Simulation summary

Compound  Symmetry  Case  Theory  Remark  Result
NbO(AsO4)  P4/n  As vacancy  r²SCAN with HSE06 band edges  further charges may be stable  no. of unpaired electrons for defect charge -5 0.00
Ag3NSeO3  No. 161  Ni substitutional on Ag  r²SCAN with HSE06 band edges  -  no. of unpaired electrons for defect charge +1 2; no. of unpaired electrons for defect charge 0 1